1. orthorhombic La4GaN5 in No. 36: r2SCAN+rVV10 crystallographic density Dx 6.68 g cm⁻³, formation energy ΔEcp relative to the most competing phases 78 meV per atom, cohesion energy 5.75 eV atom⁻¹
2. tetragonal Pd2AuAl in No. 123: r2SCAN crystallographic density Dx 11.99 g cm⁻³, formation energy ΔEcp relative to the most competing phases -6 meV per atom, cohesion energy 4.44 eV atom⁻¹, density of states at the Fermi energy 0.30 per eV per atom